PBEsol+D3(BJ) run on beta-Si3N4, (0001)-oriented surface, 4.4 Å thick film finished: calculated band gap = 1.2 eV; vs measured: bulk Si3N4 (amorphous): band gap 5.0 eV (stoichiometric)
RPBE run on Fe, (001)-cut slab, ca. 7 Å thick, outermost iron exchanged for manganese finished: calculated band gap = 0.0 eV
PBEsol run on trigonal Si2CGe in P3m1, (11-20)-oriented surface, 3.5 Å thick film (remark: doubtful: the gap is so narrow that the bands may be crossed or inverted) finished: calculated band gap = 0.0 eV
HSE06@PBE run on α-SnS in Pnma, (010) surface, 6.0 Å film finished: calculated band gap = 1.3 eV; vs measured: bulk SnS (orthorhombic, Pnma): band gap 1.1 eV (approximate)
optB86b-vdW run on WMoO6 in Pm finished: calculated band gap = 1.4 eV
r2SCAN+rVV10 run on CaAg in Cmcm, (001) surface, 4.7 Å film finished: calculated band gap = 0.0 eV
HSE06@PBE run on rhombohedral PbHgS2 in R3m, (11-20)-oriented surface, 4.1 Å thick film finished: calculated band gap = 2.7 eV
HSE06@PBE run on monoclinic SnGe4STe4 in Cm, (010)-oriented surface, 8.4 Å thick film finished: calculated band gap = 1.2 eV